Within TASK, an O vacancy with 2 N in place of 2 O beside it near the interface of amorphous HfO2 on monolayer WS2 (1.1 Å deep in a-HfO2, measured from interface 1) (remark: one site in one model; involves a charge at which two N have bonded as N2 or its anion; the defect moves or rebonds away from this site; includes a wider rearrangement of the stack; the same calculation in HSE06 missed its lab check) is found to have an ε(+6/+5) − E_VBM (monolayer WS2) of 1.25 eV and an ε(+5/0) − E_VBM (monolayer WS2) of 1.19 eV.